First-principles data

DFT (LDA) predicts that the (100) surface of Co2Ni (space group I4/mmm) (3.7 Å film) has a magnetic moment per atom of 1.4 Bohr magnetons per atom.
PET-MAD-S 1.6 (machine-learned potential) predicts that the neutral point defect Nᵢ in La₄Si₃ (space group #220) (supercell size: 28 atoms, chemical potential limit: La-rich) has an energy of formation of -1.4 eV.
DFT-HSE06 gives ordered CdSe₀.₇₅Te₀.₂₅ (space group #156) a theoretical largest energy gap near the Fermi level of 0.823 eV and a theoretical HOMO-LUMO gap of 0.823 eV.
r2SCAN+SOC gives BaSrMgIn (space group F-43m) a mean density of states in a window of roughly ±0.4 eV centred on E_F of 0.744 states/eV per atom.
optPBE-vdW predicts that MgZn₂N₂(10-11) surface (space group #164) (slab thickness = 10.2 Å) has an electron affinity χ of 3.7 eV.
DFT-r2SCAN predicts that NbPd₁₄Zn (space group #123) has a cell parameter a of 5.557 Å and a lattice constant c of 7.741 Å.
DFT-PBEsol predicts that Zr₂NbAg(110) surface (space group #123) (slab thickness = 4.8 Å) has a theoretical E_g of 0.0 eV.
DFT-PBEsol predicts that Ti substituting for Y in YNi3Zn2 (space group Cmmm) (1 in 6) has a substitution energy E_sub of 1.4 eV.
DFT-r2SCAN predicts that Ti₄Co₃Pd (space group #12) has a mean density of states in a window of roughly ±0.4 eV centred on E_F of 0.849 states/eV per atom, a spin polarisation in the vicinity of the Fermi level of 13.05 % and a highest spin magnetic moment among all atomic sites of 1.529 Bohr magnetons.
DFT-r2SCAN predicts that the neutral point defect V_S in indium(I) sulfide (space group #166) (supercell size: 24 atoms, chemical potential limit: In-rich) (remark: doubtful: it includes the strain energy of another functional's geometry) has an energy of formation of 0.6 eV.
N12-SX predicts that BaMg₃(110) surface (space group #225) (slab thickness = 11.0 Å) has a work function Φ of 2.2 eV.
MACE-MPA-0 (machine-learned potential) predicts that Lu substituting for V in V (space group Im-3m) (1 in 32) has a substitution energy E_sub of 2.1 eV.
PET-MAD-S 1.6 (machine-learned potential) predicts that Pt₂AgGa₂ (space group #127) has an average volume per atom of 16 Å3/atom.
DFT-r2SCAN gives monoclinic Pt₃Si(110) surface (slab thickness = 9.1 Å) a theoretical E_g of 0.0 eV.
DFT-r2SCAN gives a neutral N vacancy (3-fold site) in NaHCN2 (space group Pbcm) (40-atom cell) a total spin magnetic moment of the cell of 1 Bohr magnetons and a highest spin magnetic moment among all atomic sites of 0.190 Bohr magnetons.
PET-MAD-S 1.6 (machine-learned potential) gives PdNb₂Se₂S₄ (space group #12) (remark: doubtful: it includes the strain energy of another functional's geometry) a ΔH_mix relative to PdNb₂S₆ (C2/m) and PdNb₂Se₆ (C2/m) of -5.665 meV atom⁻¹.
DFT-HSE06 gives the point defect Zn_Li in CsLiHgTe₂ (space group #119) (1-in-5 replacement) a theoretical largest energy gap near the Fermi level of 1.230 eV and a theoretical HOMO-LUMO gap of 0.000 eV.
PBEsol+D3(BJ) predicts that Ca₃PClBr₂ (space group #123) has a B_0 of 44 GPa.
DFT-HSE06 predicts that Sc₄P₂SeS (space group #15) has an average volume per atom of 19 Å3/atom.
DFT-r2SCAN predicts that the point defect Cd_Al in TiPtAl (space group #194) (1-in-12 replacement) has a mean density of states in a window of roughly ±0.4 eV centred on E_F of 0.660 states/eV per atom.
DFT-HSE06 predicts that the neutral point defect V_Hf (site 4 of 4) in Hf₈CN₇ (space group #10) (32-atom host supercell, chemical potentials taken from the elemental phases) (remark: doubtful: it includes the strain energy of another functional's geometry) has an energy of formation of 4.7 eV.
HSEsol predicts that Ti₃GeC(110) surface (space group #63) (slab thickness = 12.1 Å) has a theoretical E_g of 0.0 eV.
BEEF-vdW predicts that Sn substituting for W in WPt2 (space group Immm) (1 in 9) has a mean density of states in a window of roughly ±0.4 eV centred on E_F of 0.541 states/eV per atom.
DFT-r2SCAN predicts that Sr₂AlGeAs (space group #11) has a cell parameter a of 7.671 Å, a b of 4.283 Å, a lattice constant c of 9.506 Å, a density of 3.896 g/cc, a mean nearest-neighbour distance of 2.665 Å and a lattice angle β of the conventional cell of 107.3 °.
rVV10 gives a nanosheet of MnS₆F₂ (space group #12) (thickness of 2 layers) (remark: not the ground state) an electron affinity χ of 4.4 eV.
DFT-HSE06 gives Pd2ZrSi2 (space group I4/mmm) a B_0 of 174 GPa.
rev-vdW-DF2 predicts that VMo₄(010) surface (space group #12) (slab thickness = 6.6 Å) (remark: doubtful: it includes the strain energy of another functional's geometry) has a surface energy per unit area of 3.3 J/m².
mBEEF predicts that LuAgTe₂ (space group #164) has a theoretical largest energy gap near the Fermi level of 0.994 eV and a theoretical HOMO-LUMO gap of 0.994 eV.
BEEF-vdW gives the point defect Sn_In in La₃RhAg₂In₃ (space group #157) (1-in-9 replacement) a mean density of states in a window of roughly ±0.4 eV centred on E_F of 0.910 states/eV per atom.
DFT-r2SCAN gives a (001) surface slab of MgZrSb (~7 Å thick, indexed on the ordered crystal's axes) a theoretical E_g of 0.0 eV.
DFT-HSE06 gives SrAu₂SnS₄(100) surface (space group #23) (slab thickness = 6.5 Å) a theoretical E_g^dir of 3.310 eV.
DFT-HSE06 predicts that BaSr₃Ni₂H₈ (space group #38) has an average volume per atom of 15 Å3/atom.